LAK on r2SCAN geometries predicts that an O atom (bonded to 3 In and 1 Zn at 2.02 to 2.20 Å) in amorphous In-Zn-O with In:Zn = 5:1 (defect-free, quenched sample 4) (remark: such values missed their lab check; a learned potential made the glass) has a ¹⁷O QCC (C_Q) of 2.33 MHz.

RPBE on r2SCAN geometries predicts that the Mo primary knock-on atom (PKA) in MoS2 (2H polytype, bonded to 6 S, 150-atom cell at 0 K, at r2SCAN+rVV10's lattice, kicked along [-1 0.5 0.5 0.29], 24° from pointing at a bonded neighbour, on a line that passes 1.0 Å from the S atom 2.2 Å ahead, one trajectory after a recoil of 20.6 eV) (remark: not checked against measurements) has a highest potential energy of any trajectory frame, referenced to the ideal crystal of 15.34 eV.

optB88-vdW//rev-vdW-DF2 gives HCOOH* → HCOO* + H* on Ru(0001) already carrying 11.8 × 10¹⁴ F adatoms/cm² (1.02 nm² cell) (remark: not checked against measurements) a ΔE_rxn (species adsorbed separately) of 1.10 eV.

G0W0@ωB97X-D3(BJ)//ωB97X-D3(BJ) predicts that gaseous B(SiH3)Cl2 (name: dichloro(silyl)borane) has an ionisation energy of occupied level 1, counted from the highest, degenerate levels grouped of 10.8 eV, an ionisation energy of occupied level 2, counted from the highest, degenerate levels grouped of 11.9 eV, an ionisation energy of occupied level 3, counted from the highest, degenerate levels grouped of 12.3 eV, an ionisation energy of occupied level 4, counted from the highest, degenerate levels grouped of 12.8 eV, an ionisation energy of occupied level 5, counted from the highest, degenerate levels grouped of 13.9 eV and an ionisation energy of occupied level 6, counted from the highest, degenerate levels grouped of 15.0 eV.

G0W0@ωB97X-D3(BJ)//ωB97X-D3(BJ) predicts that gaseous ZnEt(NEtMe) (name: ethyl(ethylmethylamido)zinc) (remark: not checked against measurements) has an ionisation energy of occupied level 20, counted from the highest, degenerate levels grouped of 23.8 eV and an ionisation energy of occupied level 21, counted from the highest, degenerate levels grouped of 26.9 eV.

HISS gives N on O's site next to a vacancy of In in bixbyite In2O3 (Ia-3) (on the In site with 6 O neighbours at a mean 2.19 Å, net spin 0 μB at charge +2 and 1 μB at charge +1) (remark: it has rearranged away from the named sites; one charge is never the lowest (negative U); such barriers missed their lab check, and real ones can be far lower) a classical electron-capture energy barrier from the crossing of the configuration-coordinate curves, initial charge +2 of 0.14 eV.

HSE06-D3(BJ)//r2SCAN+rVV10 predicts that the reaction O-H* + Sn(NMe2)4 → O-Sn(NMe2)3* + HNMe2 (first ligand exchange) on hydroxylated monoclinic HfO2(-111), with 2.3 terminal OH, 2.3 bridging OH and 2.3 H2O per nm² (1.31 nm² cell) (remark: r2SCAN+rVV10 missed its lab check on barriers; a barrierless path may exist; the path ends above the lowest product, and the step's own rise may be far lower) has an overall reaction barrier, maximum energy rise from any state to a subsequent state, including product desorption of 1.02 eV.

r2SCAN+rVV10 gives the band of the Hf-O stretch of OH bonded to Hf and In (mixed with the In-O stretch of OH bonded to Hf and In; one mode per cell) at the reacting site after the step O-HfCl3* + H2O → O-HfCl2(OH)* + HCl (earlier: HfCl4 binds at O-H and loses Cl as HCl) on OH-terminated amorphous InGaZnO4 (6.9 OH nm⁻²) (1.2 nm² cell) (remark: such values missed their lab check in r2SCAN+rVV10; one small patch, and a learned potential made the glass; other bonds also changed, which the equation doesn't show; the product may have lower forms; less sure, as it couples to atoms that were held) a wave number (harmonic) of 358 1/cm and a harmonic vibrational frequency upon H-to-D isotopic substitution of 362 1/cm.